We ran LAK on r2SCAN geometries on an In atom (bonded to 5 O at 2.06 to 2.27 Å) in amorphous InGaZnO4 with a low mass density of 5.24 g cm⁻³ (quenched, defect-free, sample ID 8) (remark: such values missed their lab check, which had only other elements; a learned potential made the glass) and found that its C_Q(¹¹⁵In) is -187 MHz.